Computed values

transition-state theory on ωB97M-V//r2SCAN+rVV10 predicts that the reaction O-AlMe2* → O-Al(CH2)* + CH4 (hydrogen transfer between ligands; following O-H* + AlMe3 → O-AlMe2* + CH4; the grafted Al is bonded to one O and one OH of the surface) on α-cristobalite SiO2(101) with 4.9 single silanols per nm² (1.63 nm² cell) (remark: not checked against measurements; a lower path may exist) has a log10 of the rate coefficient for crossing the barrier, in s⁻¹, at 100 °C of -31.7, a log10 of the rate coefficient for crossing the barrier, in s⁻¹, at 200 °C of -22.2, a log10 of the rate coefficient for crossing the barrier, in s⁻¹, at 300 °C of -16.0 and a log10 of the rate coefficient for crossing the barrier, in s⁻¹, at 400 °C of -11.7.